Q: What does HSE give for the Mg_Ge defect in zinc-blende Ge0.5Si0.5 (remark: a charge may not be stable)?
A: The emission width at 300 K (electron capture at charge 0) is 0.20 eV.

Task: estimate the HSE result for the Mo_Ba defect in tetragonal perovskite barium titanate (remark: the perfect host is probably unstable at 0 K).
Answer: emission width at 300 K (hole capture at charge +3) 0.63 eV

Task: estimate the DD-RSH-CAM result for the W_i defect in hafnium silicate in I41/amd, #141 (remark: a lower state may be missing; this method missed its lab check on levels).
Answer: emission width at 300 K (electron capture at charge +3) 0.70 eV

Q: What does DD-RSH-CAM give for the Mg_Y defect in YAl3N4 in Cm, #8 (alloy with ordered site occupancies) (remark: this method missed its lab check on levels)?
A: The emission width at 300 K (electron capture at charge 0) is 0.62 eV.